Simulation summary

Sr2SbCl in #166, (0001)-oriented surface | r2SCAN (remark: may be polar) | E_surf: 0.55 J m-2
La3BiCu2O8 in #38, (111)-oriented surface | r2SCAN | E_surf: 0.93 J m-2
LaPt2Al2 in #129, (100)-oriented surface | r2SCAN | E_surf: 1.26 J m-2
ordered Mg0.5Hg0.5SnAs2 in #82, (103)-oriented surface | r2SCAN+rVV10 | E_surf: 0.72 J m-2
ilmenite FeTiO3, (10-14)-oriented surface | r2SCAN | E_surf: 0.87 J m-2
Mn2Fe3Ge in P63/mmc, (10-11) surface | r2SCAN | E_surf: 1.76 J m-2
ordered Hg0.5Cd0.5Se0.5S0.5 in #160, (10-14)-oriented surface | r2SCAN+rVV10 | E_surf: 0.45 J m-2
Ca3Pd2 in #148, (10-11)-oriented surface | PBEsol | E_surf: 0.71 J m-2
SO3 in #14, (10-2)-oriented surface | r2SCAN+rVV10 | E_surf: 0.12 J m-2
2H-AuAlO2 in #194, (21-30)-oriented surface | r2SCAN+U+rVV10 | E_surf: 1.58 J m-2
CaTi2SnO6 in #38, (031)-oriented surface | r2SCAN | E_surf: 1.04 J m-2
Nb3N2 in #167, (20-25)-oriented surface | r2SCAN | E_surf: 2.65 J m-2
Sc4V2O9 in P-3c1, (01-12) surface | r2SCAN | E_surf: 1.27 J m-2
Mo3N2 in #166, (10-14)-oriented surface | r2SCAN | E_surf: 2.75 J m-2
GeTe2 in #164, (11-21)-oriented surface | r2SCAN+rVV10 | E_surf: 0.38 J m-2
double perovskite Sr2ErMoO6, (10-1)-oriented surface | r2SCAN (remark: perhaps lowered by a distortion) | E_surf: 1.17 J m-2
Lu15InO16Se8 in Cm, (010) surface | r2SCAN | E_surf: 1.09 J m-2
Sr8BiAl11O24Se2 in #81, (121)-oriented surface | r2SCAN | E_surf: 1.07 J m-2
stannite-type Cu2ZnGeS4, (102)-oriented surface | r2SCAN+rVV10 | E_surf: 0.72 J m-2
NiAsO3 in #162, (10-13)-oriented surface | r2SCAN+U | E_surf: 0.93 J m-2
ordered Mg0.75Zn0.25Te in #215, (110)-oriented surface | r2SCAN | E_surf: 0.36 J m-2
TiS5 in #63, (010)-oriented surface | r2SCAN+D4 | E_surf: 0.13 J m-2
Sr2GaTaO6 in I4/m, (211) surface | r2SCAN+rVV10 | E_surf: 1.66 J m-2
CrNi3Sb4 in P-3m1, (10-14) surface | r2SCAN | E_surf: 0.93 J m-2
Co5SiB2 in #140, (211)-oriented surface | r2SCAN | E_surf: 2.52 J m-2
Cu2AuAsTe4 in #121, (001)-oriented surface | r2SCAN+rVV10 | E_surf: 0.44 J m-2
B20 RhGe in P213, (201) surface | r2SCAN | E_surf: 1.31 J m-2
Ti3MoIr2 in #65, (151)-oriented surface | r2SCAN | E_surf: 2.68 J m-2
Rb3PS4 in Pnma, (120) surface | r2SCAN+rVV10 (remark: perhaps lowered by a distortion) | E_surf: 0.36 J m-2
CaMg2Cu2 in #65, (110)-oriented surface | r2SCAN | E_surf: 0.85 J m-2
NaYSe2 in R-3m, (0001) surface | r2SCAN+rVV10 | E_surf: 0.60 J m-2
Sc4Bi3Te in #194, (21-30)-oriented surface | r2SCAN+rVV10 | E_surf: 1.00 J m-2